Calculated properties

HSE06@PBE run on orthorhombic Al2InN3 in Cmc2_1, (001)-plane biaxial strain: +1.5% finished: theoretical smallest direct gap = 3.097 eV
GGA-PBE run on cubic diamond (carbon), (111)-plane biaxial strain: -1.5% (remark: without LO-TO splitting) finished: highest Γ-point phonon frequency = 1342 cm-1 [observed: unstrained C (diamond, Fd-3m): highest zone-centre phonon 1332 cm⁻¹ (single crystal, Raman)]